{"compound": "tetragonal Cd10Mg4SiTe16", "space_group": "I-42m, tetragonal", "method": "r2SCAN+rVV10", "V/N [A^3/atom]": 34.0}
{"compound": "monoclinic Sn3Be2Se3S3Cl4", "space_group": "P2/m, monoclinic", "method": "r2SCAN meta-GGA", "V/N [A^3/atom]": 29.6}
{"compound": "monoclinic WCu3La4O12", "space_group": "P21/c, monoclinic", "method": "r2SCAN+U", "V/N [A^3/atom]": 12.9}
{"compound": "cubic Zn2RhLi", "space_group": "Fm-3m, cubic", "method": "r2SCAN meta-GGA", "V/N [A^3/atom]": 13.2}
{"compound": "orthorhombic AuBiO3", "space_group": "Pbcm, orthorhombic", "method": "HSE06 hybrid DFT", "V/N [A^3/atom]": 15.0}
{"compound": "WSi2N4", "space_group": "P-6m2", "method": "r2SCANh", "V/N [A^3/atom]": 10.5}
{"compound": "monoclinic MgAs2O6", "space_group": "C2/c, monoclinic", "method": "HSE06 hybrid DFT", "V/N [A^3/atom]": 13.4}
{"compound": "rhombohedral Sn7Ge9O24", "space_group": "R3, rhombohedral", "method": "r2SCAN meta-GGA", "V/N [A^3/atom]": 15.2}